DFT results

## RbAgCaCl4 (space group P21/m)
r2SCAN+rVV10 results
hole eff. mass (b direction): 1.1 m₀
hole effective mass along the a axis: 13 m₀

## ScHfZr$_{4}$Si$_{4}$ (space group P4/m, #83)
r2SCAN meta-GGA results
electric field gradient V$_{zz}$ at Sc: 1.19 ×10²¹ V/m²
electric field gradient asymmetry η at the scandium nucleus: 0.00
magnitude of the Sc quadrupole coupling constant: 6.35 MHz
highest ν$_{NQR}$(Sc): 1.36 MHz
electric field gradient V$_{zz}$ at Hf: 4.84 ×10²¹ V/m²
electric field gradient asymmetry η at the hafnium nucleus: 0.00

## Rb$_{3}$AcO$_{3}$ (space group Imma, #74)
HSE06 hybrid DFT results
theoretical direct band gap: 2.07 eV
theoretical band-gap energy (incl. SOC): 1.83 eV
theoretical direct band gap with SOC: 1.83 eV

## Pr$_{3}$Pt$_{2}$ (space group R$\bar{3}$, #148)
r2SCAN meta-GGA results
remark: 4f levels left out
theoretical band gap: 0.00 eV

## Y$_{6}$Ni$_{2}$Bi (space group Immm, #71)
r2SCAN meta-GGA results
unscreened free-electron (Drude) plasma energy: 1.47 eV
lowest unscreened intraband plasma energy over electric-field directions: 1.41 eV
position of the lowest plasmon resonance: 12.86 eV
solar absorptance at zero transmittance: 46 %
light transmittance τ$_{v}$ of a 10 nm layer: 30 %
energy width ΔE of the hyperbolic window: 0.00 eV

## CaBi$_{2}$PtO$_{6}$ (space group R3, #146)
r2SCAN shifted to the HSE06 gap results
energy at which direct absorption first reaches 1 per micrometre: 2.93 eV
theoretical energy difference ΔE (absorption onset minus band gap): 0.21 eV
energy at which direct absorption first reaches 10 per micrometre: 3.37 eV
direct-transition absorption coefficient α(589 nm): 0.00 per μm
maximum theoretical PV efficiency for a 0.5-micrometer-thick absorber (direct absorption only): 5.1 %

## PdSiS (space group Pca21)
r2SCAN meta-GGA results
effective mass of electrons along the crystallographic c axis: 0.19 m₀
electron effective mass along [100]: 0.19 m₀
m$_{e}$* along b: 0.28 m₀

## NaGeOsO$_{5}$ (space group C2/c, #15)
r2SCAN meta-GGA results
distance between the nearest germanium and oxygen atoms: 1.75 Å
distance between the nearest osmium and oxygen atoms: 1.89 Å
distance between the nearest sodium and oxygen atoms: 2.37 Å

## Tl$_{2}$InPaCl$_{8}$ (space group P2/m, #10)
r2SCAN+rVV10 results
V/N: 32.6 A^3/atom

## RhIr (space group I4$_{1}$/amd, #141)
r2SCAN meta-GGA results
enthalpy of formation: -0.03 eV/atom

## CoRuO$_{4}$ (space group P2$_{1}$/c, #14)
r2SCAN+U results
formation energy relative to the convex hull: 38 meV/atom
ρ: 6.04 g cm⁻³

## K$_{3}$FeNp$_{2}$O$_{9}$ (space group P$\bar{3}$m1, #164)
r2SCAN shifted to the HSE06 gap results
long-wavelength refractive index: 2.26
ε$_{∞}$: 5.13
real part of the complex refractive index at 589 nm: 2.39
static electronic birefringence: 0.015
birefringence at 589 nm: 0.023
Abbe number: 13

## IrZn$_{3}$ (space group Pmmn, #59)
r2SCAN meta-GGA results
elastic modulus c$_{44}$: 23.8 GPa
elastic modulus c$_{55}$: 52.8 GPa
elastic modulus c$_{66}$: 37.5 GPa

## MnFeAs (space group P$\bar{6}$2m, #189)
r2SCAN meta-GGA results
real part ε$_{1}$ of the complex permittivity for 633 nm light: 1.8
imaginary part of the dielectric function at 633 nm: 17

## HfZr$_{2}$TaN (space group P4/mmm, #123)
r2SCAN meta-GGA results
unscreened plasma frequency: 4.59 eV
root-mean-square Fermi velocity: 5.09 ×10⁵ m/s
interconnect figure of merit ρλ: 12.0 ×10⁻¹⁶ Ω m²
minimum plasma frequency: 4.57 eV
largest intraband plasma frequency: 4.62 eV
best-axis ρλ: 11.8 ×10⁻¹⁶ Ω m²

## NbVS$_{2}$ (space group Pnma, #62)
r2SCAN meta-GGA results
mean Bader atomic volume of niobium: 14.1 Å3
mean Bader atomic volume of vanadium: 10.5 Å3
mean Bader atomic volume of sulfur: 19.4 Å3

## Ag$_{2}$NiO$_{2}$ (space group C2/m, #12)
r2SCAN meta-GGA results
CIELAB lightness L*: 65
a*: 0.00
color parameter b*: 3
CIELAB chroma C*: 3

## Hf$_{4}$InGe$_{7}$ (space group I$\bar{4}$m2, #119)
r2SCAN meta-GGA results
Hf 5d electron count per atom (filled states): 3.3
DOS-weighted average of E − E$_{F}$ over occupied Hf 5d states: -2.93 eV
In 5s electron count per atom (filled states): 1.0
DOS-weighted average of E − E$_{F}$ over occupied In 5s states: -6.42 eV
In 5p electron count per atom (filled states): 2.0
DOS-weighted average of E − E$_{F}$ over occupied In 5p states: -4.52 eV

## Al$_{2}$O$_{3}$ (space group Pm, #6)
r2SCAN meta-GGA results
electron effective mass: 0.45 m₀

## La6Co2Sn (space group Immm)
r2SCAN meta-GGA results
distance between the nearest lanthanum and cobalt atoms: 2.46 Å
distance between the nearest cobalt and tin atoms: 2.87 Å
distance between the nearest lanthanum and tin atoms: 3.20 Å

## LaPd$_{2}$Au (space group R$\bar{3}$m, #166)
r2SCAN meta-GGA results
magnitude of the Pd quadrupole coupling constant: 221 MHz
highest ν$_{NQR}$(Pd): 66.3 MHz

## Ba$_{3}$Ru$_{2}$Sn$_{7}$ (space group Cmmm, #65)
r2SCAN meta-GGA results
enthalpy of formation: -0.42 eV/atom

## fassinaite (Pb$_{2}$(CO$_{3}$)(S$_{2}$O$_{3}$))
r2SCAN shifted to the HSE06 gap with spin–orbit coupling results
energy at which direct absorption first reaches 1 per micrometre: 3.78 eV
theoretical energy difference ΔE (absorption onset minus band gap): 0.43 eV
energy at which direct absorption first reaches 10 per micrometre: 4.05 eV
direct-transition absorption coefficient α(589 nm): 0.00 per μm
maximum theoretical PV efficiency for a 0.5-micrometer-thick absorber (direct absorption only): 0.4 %

## Y$_{5}$Te$_{5}$Se$_{2}$ (space group C2/m, #12)
r2SCAN+rVV10 results
ε″ (interband, 3 eV): 7.5
ε″ (interband, 5 eV): 9.5

## Y$_{3}$InAl (space group Cmcm, #63)
r2SCAN meta-GGA results
elastic modulus c$_{11}$: 101 GPa
elastic modulus c$_{12}$: 51.7 GPa
elastic modulus c$_{13}$: 15.8 GPa
elastic modulus c$_{22}$: 82.7 GPa
elastic modulus c$_{23}$: 51.7 GPa
elastic modulus c$_{33}$: 101 GPa

## Y$_{5}$Bi$_{3}$ (space group Pnma, #62)
r2SCAN+rVV10 results
density of states at the Fermi level: 0.43 per eV per atom

## ScRuSb (space group P$\bar{6}$2m, #189)
r2SCAN meta-GGA results
absorption cross section per particle volume (C$_{abs}$/V) for a small sphere immersed in water, 400 to 700 nm: 12 μm²/μm³
absorption cross section per particle volume (C$_{abs}$/V) for a small sphere immersed in water, 700 to 1350 nm: 5.9 μm²/μm³

## Ba$_{2}$Pt$_{3}$SbO$_{12}$ (space group R$\bar{3}$m, #166)
r2SCAN meta-GGA results
magnitude of the Sb quadrupole coupling constant: 27.9 MHz
highest ν$_{NQR}$(Sb): 8.36 MHz

## MnPdCu$_{4}$ (space group C2/m, #12)
r2SCAN meta-GGA results
remark: metallic, and in good metals electrons carry most of the heat
ratio of bulk modulus to shear modulus: 2.79
longitudinal acoustic velocity: 4.95 km/s
shear sound velocity: 2.44 km/s
average acoustic velocity: 2.73 km/s
T$_{Debye}$: 350 K
theoretical minimum κ$_{L}$: 1.0 W/m·K

## CsAgMgBr$_{4}$ (space group P2$_{1}$/m, #11)
r2SCAN+rVV10 results
m$_{e}$* along b: 0.34 m₀
electron m* at 19° relative to [10$\bar{1}$]: 0.35 m₀
electron m* at 8° relative to [101]: 0.38 m₀

## La2CuTi3O10 (space group I-4m2)
r2SCAN meta-GGA results
electron effective mass in the ab plane: 3.9 m₀

## TiNbCu2Sn4 (space group P4mm)
r2SCAN meta-GGA results
N(E$_{F}$) including spin-orbit coupling: 0.30 per eV per atom